Calculated properties

crystal  case  theory  remark  electronic energy of reaction [eV]  free energy of reaction, ΔGr, at 200 °C and a partial pressure of 1 bar for each gas [eV]  free energy of reaction, ΔGr, at 300 °C and a partial pressure of 1 bar for each gas [eV]  free energy of reaction, ΔGr, at 400 °C and a partial pressure of 1 bar for each gas [eV]
MoSi2(s) deposition via Mo(N(CH3)2)4(g) + 2 SiH3CH3(g) → MoSi2(s) + 4 CH3NCH2(g) + 5 H2(g) + 2 CH3(g)  -  rev-vdW-DF2  this method missed its lab check, putting depositions too far uphill  5.84  -0.29  -1.37  -2.45
reaction Ni(iPr-dad)2(g) + 2 (CH3)3CNH2(g) → Ni(s) + 6 CH3CH(CH3)NCH2(g)  iPr-dad: 1,4-diisopropyl-1,4-diazabutadiene  r2SCAN+rVV10//rev-vdW-DF2  this method missed its lab check, putting depositions too far uphill  4.52  1.33  0.74  0.16